Task: estimate the rev-vdW-DF2 result for H on Se's site in free-standing monolayer 1T-HfSe2 (remark: depends on the cell's size; not checked against measurements).
Answer: formation energy when neutral (from H2 gas and solid Se) 2.02 eV

Q: What does a collision-limit estimate on PBE0-D3(BJ) give for the gas-phase reaction Ni(C2Me2)(CO)3 → Ni(C2Me2)(CO)2 + CO (C2Me2: 2-butyne) (remark: not checked against measurements)?
A: The log10 of an upper bound on the high-pressure rate constant in s⁻¹ (200 °C) is 12.2 and the log10 of an upper bound on the high-pressure rate constant in s⁻¹ (300 °C) is 13.0.

Q: What does ωB97M-V//ωB97X-D3(BJ) give for gaseous IrF4 (name: iridium tetrafluoride)?
A: The Ir 5d share of the extra electron's orbital in the relaxed anion is 76 %, the F 2p share of the extra electron's orbital in the relaxed anion is 24 % and the root-mean-square radius of the extra electron's orbital in the relaxed anion is 1.3 Å.

Q: What does PBEsol ΔSCF on r2SCAN geometries give for an added O atom (bonded to 1 Ti at 2.02 Å and 2 Hf at 2.08 to 2.09 Å; 2.0 Å into the amorphous HfO2 from the electrode's outer plane) at interstitial O (2.0 Å into the amorphous HfO2 from the electrode's outer plane) in a stack of MIM capacitor with TiN(001) electrodes, amorphous HfO$_{2}$ and amorphous SiO$_{2}$ dielectrics and 1.7 added O per nm² (remark: atoms' shifts narrowly missed their lab check; one small model of the interface; includes a wider rearrangement of the stack; atoms move off their sites; the shift's zero is unsure by a few tenths of an eV)?
A: The core-level O 1s binding-energy shift (relative to the mean line 3 to 5.5 Å from the metal in the amorphous HfO2 without the defect) is -0.72 eV, the initial-state part of the O 1s shift (relative to the mean line 3 to 5.5 Å from the metal in the amorphous HfO2 without the defect) is -0.38 eV and the final-state (screening) part of the O 1s shift (relative to the mean line 3 to 5.5 Å from the metal in the amorphous HfO2 without the defect) is -0.34 eV.

Q: What does r2SCAN give for a Fe interstitial defect in zinc-blende GeSi (ordered supercell, q = 0, 2 unpaired spins)?
A: The distance from Fe to Si (the 4 nearest Si) is 2.41 Å, the stretching force constant between Fe and Si (the 4 nearest Si) is 2.6 eV/Å², the distance from Fe to Ge (the 6 nearest Ge) is 2.81 Å and the stretching force constant between Fe and Ge (the 6 nearest Ge) is 1.1 eV/Å².

Q: What does ωB97X-D3(BJ) give for the gas-phase reaction Al(CH3)3 + cyclo[NHSiH2NHSiH2] → Al(NHSiH2NHSiH2CH3)(CH3)2 (second reactant: a molecular model of a silazane ring of two Si; surface modeled: silicon nitride) (remark: a structure keeps a stray imaginary mode)?
A: The activation entropy at 298 K and 1 bar (from separated reactants, singlet path) is -195.4 J/(mol K) and the zero-point contribution to the activation enthalpy (from separated reactants, singlet path) is 12.8 kJ/mol.

Task: estimate the DD-r2SCAN result for a vacancy of Ga next to interstitial H in beta-Ga2O3 [C2/m] (in its lowest form at each charge) (remark: the supercell may bias an open shell's anisotropy; not checked against measurements).
Answer: lowest principal value of the elastic dipole (positive if it expands the crystal) (charge -1, Fermi level at the valence band top) -11.7 eV, middle principal value of the elastic dipole (positive if it expands the crystal) (charge -1, Fermi level at the valence band top) -4.1 eV and highest principal value of the elastic dipole (positive if it expands the crystal) (charge -1, Fermi level at the valence band top) 4.7 eV

Task: estimate the rev-vdW-DF2 result for rock-salt zirconium carbide [Fm$\bar{3}$m].
Answer: highest phonon frequency, without LO-TO splitting 682 cm-1, zero-point energy 0.069 eV/atom and vibrational entropy at 298 K per mole of formula units 33.8 J/(mol K)

Q: What does a collision-limit estimate on ωB97M-V//PBE0-D3(BJ) give for the gas-phase reaction InCl3(NMe3) → InCl3 + NMe3 (remark: not checked against measurements)?
A: The log10 of an upper bound on the high-pressure rate constant in s⁻¹ (200 °C) is 1.9, the log10 of an upper bound on the high-pressure rate constant in s⁻¹ (300 °C) is 4.8 and the log10 of an upper bound on the high-pressure rate constant in s⁻¹ (400 °C) is 6.9.

Q: What does r2SCAN give for TiN (titanium nitride) [Fm$\bar{3}$m] (compressed along the [111] axis, cell otherwise free to relax)?
A: The strain energy (at 12% compressive strain) is 202.3 meV/atom, the strain energy (at 14% compressive strain) is 276.8 meV/atom, the strain energy (at 16% compressive strain) is 361.6 meV/atom, the strain energy (at 18% compressive strain) is 454.8 meV/atom, the strain energy (at 19.3% compressive strain) is 516.3 meV/atom and the strain energy (at 20% compressive strain) is 552.9 meV/atom.

Q: What does r2SCAN+rVV10//rev-vdW-DF2 give for the loss of one H atom from adsorbed CH$_{3}$N to the Cu(111) surface, leaving CH$_{2}$N* and H* (remark: not checked against measurements)?
A: The reaction energy (each species adsorbed separately) is 0.21 eV.

Task: estimate the LAK on r2SCAN geometries result for an O atom (bonded to 4 In; 3.99 Å from the defect) at interstitial H (charge -1; as a hydroxyl; nearest metals In at 2.5 Å, Ga at 2.5 Å, In at 2.6 Å, In at 2.6 Å and In at 2.9 Å) in amorphous In-Ga oxide (In:Ga = 2:1) (remark: such values missed their lab check; a learned potential made the glass; it may ionize in a larger cell; metals trap two of the electrons, and in HSE06 such forms are almost never as stable as charge +1; includes a lasting rearrangement of the glass).
Answer: quadrupole coupling C_Q of ¹⁷O 1.40 MHz

Task: estimate the ωB97M-V//ωB97X-D3(BJ) result for gaseous HfF2 (name: hafnium difluoride) (remark: not checked against measurements; the spin-orbit correction may lower a closed shell slightly too much).
Answer: vertical ionization energy 8.05 eV, adiabatic ionization energy 7.78 eV, vertical electron affinity 0.65 eV and adiabatic electron affinity 0.79 eV

Task: estimate the ωB97M-V//ωB97X-D3(BJ) result for the gas-phase dissociation BMe2(NSi2H6)⁺ → BMe2 + NSi2H6⁺ (rearranged) (remark: not checked against measurements).
Answer: dissociation energy at 0 K 2.62 eV

Q: What does optB88-vdW//r2SCAN+rVV10 give for (1-ethyl-1,4-cyclohexadiene)(ethylbenzene)ruthenium adsorbed on a full inhibitor layer of acetylacetone (enol) (bound by Hacac → C5H7O2* + ½ H2; 2.5 per nm²), less one molecule per cell, on pristine Ru(0001) (1.57 nm² periodic slab model) (remark: not checked against measurements)?
A: The molecular adsorption energy (negative if bound) is -1.35 eV.

Q: What does ωB97M-V//ωB97X-D3(BJ) give for the gas-phase ion-pair formation e⁻ + Mo(NtBu)(NH2) → Mo(NtBu)⁺ + NH2⁻ + e⁻ (remark: not checked against measurements)?
A: The thermochemical threshold energy at 0 K is 9.29 eV.

Task: estimate the LAK on r2SCAN geometries result for an O atom (bonded to 1 In and 2 Ga; 2.77 Å from the defect) at an O vacancy holding two H (charge 0; as two H on metals; the missing O was bonded to 2 In and 2 Ga; nearest metals Ga at 2.1 Å, In at 2.1 Å, Ga at 2.2 Å, In at 2.5 Å and Ga at 3.3 Å) in a-In-Ga-O (cation ratio In:Ga = 3:1) (remark: such values missed their lab check; a learned potential made the glass).
Answer: quadrupole coupling C_Q of ¹⁷O 4.86 MHz

Q: What does LC-ωPBE-D3(BJ)/SMD//B3LYP-D4 give for the aqueous AlF$_{2}$(H$_{2}$O)-OAl(OH)$_{2}$(H$_{2}$O) + HCl reaction (Al–O cleavage, Al$_{2}$O$_{3}$ cluster model) (3 additional explicit water molecules, 1 M preassociated etchant, incoming ligand binds to the metal first) (remark: this method missed its lab check; the metal has fewer neighbors than in many solids, so may react far more easily than its film; the metal may hold too few waters; ωB97M-V's barriers on metals are below measured ones; forms with a further bridge, which can be much lower, were left out)?
A: The Gibbs energy barrier at 25 °C (largest rise from the reactants or any minimum reached first) is 45.1 kJ/mol and the log10 of the Eyring rate per bond in s⁻¹ (25 °C, 1 mol/L of preassociated etchant) is 4.9.

Task: estimate the r2SCAN result for ZB AlN containing 4.17% calcium and 4.17% zirconium (cation basis) (fully relaxed, single Al$_{44}$Ca$_{2}$Zr$_{2}$N$_{48}$ SQS) (remark: not checked against measurements).
Answer: energy relative to the wurtzite phase 73.0 meV per formula unit

Task: estimate the ωB97M-V//PBE0-D3(BJ) result for the gas-phase reaction Cd(NMe2)2 → CdH(NMe2) + MeN=CH2 (remark: not checked against measurements).
Answer: reaction enthalpy at 298 K 56.4 kJ/mol, Gibbs energy of reaction at 298 K and 1 bar 8 kJ/mol, Gibbs energy of reaction at 500 K and 1 bar -27 kJ/mol and Gibbs energy of reaction at 700 K and 1 bar -62 kJ/mol

Task: estimate the r2SCAN+rVV10//rev-vdW-DF2 result for PH3 adsorbed on Co/Si-terminated CoSi(100) (remark: the same calculation in rev-vdW-DF2 missed its lab check; the slab's lower magnetic state isn't used).
Answer: adsorption energy (negative if bound) -1.85 eV

Q: What does PBE0-D3(BJ)//ωB97X-D3(BJ) give for dissociative ionization of gaseous GaHF$_{2}$ into GaF$_{2}$ + H⁺ + 2 e⁻ by electron impact (remark: not checked against measurements)?
A: The thermochemical threshold energy at 0 K is 16.88 eV.

Q: What does r2SCAN-D4//ωB97X-D3(BJ) give for the gas-phase electron-impact dissociative ionization e + TaO$_{2}$Br → TaOBr⁺ + O + 2e (remark: not checked against measurements)?
A: The thermochemical threshold energy at 0 K is 14.87 eV.

Task: estimate the CCSD(T)//ωB97X-D3(BJ) result for the gas-phase ion-pair dissociation e⁻ + AlH$_{2}$(AsH$_{3}$) → AlH(AsH$_{3}$)⁺ + H⁻ + e⁻ (remark: not checked against measurements).
Answer: thermochemical threshold energy at 0 K 8.65 eV

Q: What does PBEsol ΔSCF on r2SCAN+rVV10 geometries give for a C atom (in CH3; bonded to 3 H, and to O of the surface) of reacted CH2 (turned into CH3 (with H from the slab, on O)) on hydroxylated α-Al2O3(0001), with 15.3 bridging OH per nm² (coverage 0.73 per nm²) (remark: not checked against measurements; other products may be lower)?
A: The core-level C 1s binding-energy shift (relative to C bonded to 4 H in gaseous CH4) is -0.62 eV.

Task: estimate the ωB97M-V//ωB97X-D3(BJ) result for the gas-phase dissociation THF → C4H7O (SMILES [CH]1CCCO1) + H (parent molecule: tetrahydrofuran) (remark: not checked against measurements).
Answer: bond dissociation energy at 0 K 3.91 eV

Q: What does r2SCAN+rVV10 give for the reaction Si-O + H2O → Si-OH + H-O of one molecule with one Si-O bond in amorphous phase of ZrSiO$_{4}$ (for one 1.67 Å Si–O bond chosen for a low-energy transition state, attacked Si bonded to 4 O, leaving O bonded to 1 Si and 2 Zr at 98° and 105° to that bond) (remark: not checked against measurements; a learned potential made the glass; other bonds change too; the search is unsure in glasses with a metal)?
A: The energy of the molecule beside the bond before it reacts (relative to the free gas and the empty glass) is -0.79 eV.

Task: estimate the RPBE + Boltzmann transport result for LiPd$_{2}$Sn [Fm$\bar{3}$m] (remark: the same calculation in r2SCAN missed its lab check; the lattice has imaginary phonons at 295 K in one or more functionals).
Answer: electron mean free path at 295 K, as ρλ over the phonon-limited resistivity 8.46 nm and current-weighted electron mean free path at 295 K 10.4 nm

Q: What does PBEsol give for a (100) superlattice of rutile TiO2 and HfO2 (2 and 1 cation planes in turn, stress-free, space group Pnn2, the ideal rutile cell's axes) (remark: the same calculation in r2SCAN+rVV10 missed its lab check; the rutile cell can't hold a distortion that may lower it; the cell is polar, so this may be a frozen ferroelectric's response; undoped rutile TiO2 comes out much too soft)?
A: The soft-mode frequency along a is 177 cm-1, the soft-mode frequency along b is 158 cm-1, the soft-mode frequency along c is 248 cm-1, the soft-mode share of the ionic permittivity along a is 0.51, the soft-mode share of the ionic permittivity along b is 0.22 and the soft-mode share of the ionic permittivity along c is 0.57.

Task: estimate the rev-vdW-DF2 on r2SCAN+rVV10 geometries result for the reaction Si-C + HCl → Si-Cl + H-C of one molecule with one Si-C bond in Si$_{32}$C$_{16}$O$_{48}$H$_{32}$ model of organosilicate glass (SiCOH) in which one bridge in four is CH$_{2}$ (scission of a representative 1.86 Å bond, with 2 O and 2 C around the attacked silicon and 2 H and 2 Si around the leaving carbon, whose other bonds lie 107°, 110° and 115° from it) (remark: not checked against measurements; the glass is a bond-switching model).
Answer: energy of the molecule beside the bond before it reacts (relative to the free gas and the empty glass) 0.11 eV

Task: estimate the HSE06 on r2SCAN geometries result for an In atom (neighbours O at 2.05, 2.11, 2.17, 2.18 and 2.25 Å; nearest metal Zn at 3.09 Å; 4.02 Å from the defect) at interstitial H (charge 0; as H on metal; nearest metals In at 2.0 Å, Ga at 2.1 Å, Ga at 2.7 Å, Ga at 2.7 Å and In at 2.8 Å) in amorphous InGaZnO$_{4}$ quenched at 3 K/ps (remark: a learned potential made the glass; the structure isn't a minimum in HSE06; this method's Ga and In couplings were 30 to 70% too small in two measured radicals; the isotropic part lacks core polarization; this form is never the stable one in HSE06).
Answer: isotropic ¹¹⁵In hyperfine coupling -19.9 MHz, principal ¹¹⁵In hyperfine value (smallest in size) -18.9 MHz, principal ¹¹⁵In hyperfine value (middle in size) -20.2 MHz and principal ¹¹⁵In hyperfine value (largest in size) -20.6 MHz

Q: What does HSE06 ΔSCF on r2SCAN+rVV10 geometries give for a C atom (bonded to 3 H and Al; one of 3 alike) of intact adsorbed AlMe3 on OH-terminated MgO(111) with a bridging OH density of 13.1 nm⁻² (adsorption density 1.09 nm⁻²) (remark: its lab check passed, but had no case like this)?
A: The core-level C 1s binding energy (from the vacuum level of the adsorbate-free surface, calibrated to one measured line) is 286.37 eV.